Compound  Space group  System  Theory  Remark  Result
rock salt Al0.67Sc0.33N with C on 4.17% of the anion sites and O on 4.17% of the anion sites  -  stress-free, one quasi-random Al32Sc16C2N44O2 cell  HSE06 on r2SCAN+rVV10 geometries  this method missed its lab check  computed band gap (counting any defect levels) 2.38 eV
amorphous gallium-zinc oxide (1:2 Ga:Zn)  -  nearest metal to an H on metal at interstitial H (charge -1)  DFT-r2SCAN  such values missed their lab check; a learned potential made the glass; some sites include a lasting rearrangement of the glass; most sites probably have a lower form  average absolute value of e²qQ/h (C_Q) for ⁶⁷Zn at 22 such sites occupied by zinc 21.2 MHz; smallest magnitude of C_Q = e²qQ/h for ⁶⁷Zn among 22 sites where the species is Zn 10.5 MHz; maximum magnitude of the ⁶⁷Zn quadrupolar coupling constant C_Q over 22 sites where that atom is Zn 36.7 MHz; 1σ spread in the magnitude of C_Q(⁶⁷Zn) across 22 Zn sites 6.8 MHz; ⁶⁷Zn NQCC magnitude abs(C_Q), averaged over the 19 sites where it is bonded to 3 O and 1 H 21.3 MHz; ⁶⁷Zn NQCC magnitude abs(C_Q), averaged over the 3 sites where it is bonded to 4 O and 1 H 20.2 MHz
amorphous HfO2 with 6.7 OH groups/nm²  -  Cl atom (in Cl2Hf; bonded to Hf; accepting an H bond from O) of the adsorbed product of the step O-H* + O-HfCl3* → (O)2HfCl2* + HCl (earlier: HfCl4 binds at O-H and loses Cl as HCl), coverage 0.84 per nm²  PBEsol ΔSCF on r2SCAN+rVV10 geometries  its lab check passed, but had no case like this; one small patch, and a learned potential made the glass; the product may have lower forms  binding energy Eb of the chlorine 2p3/2 level with respect to the vacuum level of the surface without adsorbates (calibrated to one measured line) 203.04 eV
WC  P-6m2  WC-type structure, under a constant hydrostatic tension of 2 GPa, in shear on (0001) along [1-100], other stresses relaxed, stress and strain counted from the hydrostatic state  DFT-r2SCAN  -  length of the most stretched W–C bond at 14% shear strain 2.439 Å; length of the most stretched W–C bond at 15.5% shear strain 2.487 Å; length of the most stretched W–C bond at 17.5% shear strain 2.558 Å; length of the most stretched W–C bond at 21% shear strain 2.678 Å
Cu  Fm-3m  antimony atoms randomly occupying copper lattice sites, 12.0 per 100 lattice sites, atoms at rest, averaged over directions  PBEsol + Kubo-Greenwood  the lattice partly rebuilt itself on relaxing; a cell changed shape, which a film might not allow  ρ0 43.1 μΩ cm; residual resistivity per unit defect concentration 3.6 μΩ cm per % of sites
SiMe3(NMe2) adsorbed on fluorinated monoclinic ZrO2(001), with 7.5 bridging F per nm²  -  coverage 0.93 per nm², intact  RPBE-D3//r2SCAN+rVV10  not checked against measurements  adsorption energy, defined as E(adsorbate/surface) − E(surface) − E(free adsorbate) -1.04 eV
α-Al2O3  -  Al self-interstitial, charge +3, S6 symmetry, atom: the defect's Al, with 6 O and 2 Al as neighbours  DFT-r2SCAN  -  on-site force constant along the stiffest axis (all other atoms fixed) 42.3 eV/Å²; on-site IFC (intermediate axis, other atoms fixed) 24.0 eV/Å²; on-site IFC (softest axis, other atoms fixed) 24.0 eV/Å²
cubic SZn  -  complex formed by a Zn vacancy defect and interstitial H, charge -1, C3v symmetry, local vibrational mode: the 3rd highest of 3, mostly of atoms other than the defect's H, 2-fold degenerate, in a phonon gap  DFT-r2SCAN  -  squared amplitude of the normalised mass-weighted eigenvector on one S atom at a distance of 1.36 Å from the defect H 0.36; normalized kinetic energy distribution (KED) weight of the S atom contributing most to the mode out of 3 nearby 0.07; normalized kinetic energy distribution (KED) weight of the S atom contributing 2nd most to the mode out of 3 nearby 0.07; fractional contribution of a nearby sulfur atom to the kinetic energy of the mode (3rd highest of 3 such contributions) 0.07; KE(defect H)/KE(mode) 0.04
O4SiZr  I41/amd  complex formed by P substituting for Si and P substituting for Si, in its lowest form at each charge  DFT-r2SCAN  the pair may not be bound; not checked against measurements  lowest principal value of the defect elastic dipole, q = +2, Fermi energy at the valence-band maximum (expansion positive) -10.2 eV; intermediate principal value of the elastic dipole tensor (positive = expansive) for charge state +2, Fermi level at the VBM -2.2 eV; largest eigenvalue of the defect force-dipole tensor at charge +2, with the Fermi level at the valence band edge (positive when the defect expands the lattice) -2.0 eV
MgZnO2 (Pmc21) with Cl on 6.25% of the O sites (2.6×10²¹ cm⁻³)  -  ordered alloy, periodic array of neutral dopants, site beside 2 Mg and 2 Zn, at the undoped r2SCAN lattice, site symmetry m, no spin-orbit coupling  DFT-r2SCAN  not checked against measurements; another form is close in energy, and other methods may prefer it  number of conduction-band electrons per donor 1
pristine W(110)  -  ordered monolayer of C6H6O (R-OH → RO* + ½ H2, R = phenyl), 3.54 molecules per nm², 1 per cell  rev-vdW-DF2  not checked against measurements  energy of reaction per attached molecule starting from the unfunctionalised substrate and the gas (negative if downhill) -1.85 eV; monolayer formation energy per unit area from the uncoated surface and the gas (negative if favourable) -6.5 eV/nm²; bare-substrate work function 5.06 eV
AlI3 adsorbed on Al-terminated γ-TiAl(110) precovered with 3.7 CH3CH(CH3)O per nm²  -  1.37 nm² cell  r2SCAN+rVV10//rev-vdW-DF2  the same calculation in rev-vdW-DF2 missed its lab check on clean surfaces; the surface itself rearranges; the layer rearranges into a higher form than its reference, and a lower one may exist; it may split as it lands; the search may have missed a lower arrangement of the layer; the slab's lower magnetic state isn't used  energy of adsorption (negative = exothermic) -0.99 eV
RhCl(CO)2* dissociation into RhCl(CO)* and CO* on H-precovered Rh(211) (11.2 H/nm²)  -  1.07 nm² cell  harmonic transition-state theory on optB88-vdW//rev-vdW-DF2  the same calculation in rev-vdW-DF2 missed its lab check on clean surfaces' barriers; the barrier may be too high, as the path starts above the reactants' lowest state; any barrier to entering the layer is left out; may be too fast, as any rise to the separated fragments isn't counted  decadic logarithm of the reactive sticking coefficient at 300 °C in the absence of blocking by the layer 0.0
2×1-reconstructed 3C-SiC(001) surface, otherwise fully H-terminated  -  reaction SiHCl3(g) → SiHCl2* + Cl* (dissociative adsorption) at the two atoms of one dimer (bare Si and bare Si), 1.52 nm² cell  RPBE//r2SCAN+rVV10  not checked against measurements  E_ads before reaction (negative = bound) 0.29 eV; reaction energy from separated reactants to product -1.65 eV
COOH/Ru(10-15) precovered with dmpd at a density of 1.2 nm⁻²  -  1.69 nm² cell, dmpd: 2,4-dimethylpentadienyl  optB88-vdW//rev-vdW-DF2  the same calculation in rev-vdW-DF2 missed its lab check on clean surfaces  ΔEf (vs. H2O(g), CH4(g), H2(g)) 0.69 eV
Hf0.5Zr0.5O2 with the monoclinic P21/c structure, Be acceptors on 3.12% of the cation sublattice, O-site vacancies (1.56%) providing charge compensation  -  clamped to the polar phase's (111) plane at -2% biaxial strain, in its own lowest orientation, one quasi-random Zr16Hf15BeO63 cell  DFT-r2SCAN  not checked against measurements; the monoclinic phase is strongly distorted  ΔE relative to the polar Pca2_1 film -14.9 meV per formula unit